crystal, symmetry, theory, G [GPa], Young's modulus of elasticity [GPa]
ordered MgSe₀.₅S₀.₅, R3̄m, r²SCAN+rVV10, 53, 128
BaO₃, Aea2, r2SCAN, 18, 49